Within r2SCAN, interstitial F in amorphous InGaZnO4 of low density (5.24 g/cm³) (charge -1, as a fluoride ion, with F bonded to Ga at 2.11 Å, In at 2.17 Å, In at 2.25 Å) (remark: a learned potential made the glass) is found to have a highest local vibrational mode frequency of the defect (harmonic, frozen host) of 419 cm-1 and an AIM charge q(F) of that atom of -0.80 e.

one added water molecule (whole or as two hydroxyls) in amorphous In-Ga-Zn oxide (In:Ga:Zn = 1:3:2) (charge 0, as two hydroxyls, with O bonded to Ga at 1.91 Å, Zn at 2.05 Å, and O bonded to Zn at 2.03 Å, Zn at 2.06 Å, In at 2.17 Å) was studied in r2SCAN (remark: a learned potential made the glass), where its highest local vibrational mode frequency of the defect (harmonic, frozen host) equals 3560 cm-1 and its average Bader effective charge of the O in question equals -1.27 e.

interstitial F in amorphous In-Ga oxide (In:Ga = 1:5) (charge -1, as a fluoride ion, with F bonded to Ga at 1.98 Å, Ga at 2.01 Å) was studied in r2SCAN (remark: a learned potential made the glass), where its highest local vibrational mode frequency of the defect (harmonic, frozen host) equals 380 cm-1 and its AIM charge q(F) of that atom equals -0.80 e.

Within r2SCAN, Cl occupying the oxygen site in amorphous 3:1:1 In-Ga-Zn oxide (charge +1, as a chloride ion, with Cl bonded to Ga at 2.26 Å, In at 2.46 Å, In at 2.75 Å) (remark: a learned potential made the glass) is found to have a highest local vibrational mode frequency of the defect (harmonic, frozen host) of 307 cm-1 and an AIM charge q(Cl) of that atom of -0.59 e.